{"compound": "regular O atom near the interface of SiO2 on Si0.75Ge0.25(001) strained to Si", "system": "0.5 Å into the amorphous SiO2 from interface 2, total charge +1, reaction: H in a bond of the channel → H on the interface's O", "method": "r²SCAN + harmonic transition-state theory", "remark": "one path at one site in one model; an end point may not be fully relaxed; only H's modes are counted; no tunnelling; not checked against measurements", "kinetic isotope effect on the reverse rate, hydrogen over deuterium (at 125 °C)": 5.2, "kinetic isotope effect on the reverse rate, hydrogen over deuterium (at 400 °C)": 2.6}
{"compound": "O vacancy near the interface of SiO2 on the (0001) and (000-1) faces of 4H-SiC", "system": "3.5 Å into the amorphous SiO2 from interface 1, the Si face, (0001), of 4H-SiC against SiO2, total charge +1, reaction: Si-H-Si → Si-Si + H on a nearby anion", "method": "r²SCAN + harmonic transition-state theory", "remark": "one path at one site in one model; the products have a lower arrangement; only H's modes are counted; no tunnelling; not checked against measurements", "kinetic isotope effect on the reverse rate, hydrogen over deuterium (at 125 °C)": 4.0, "kinetic isotope effect on the reverse rate, hydrogen over deuterium (at 400 °C)": 2.4}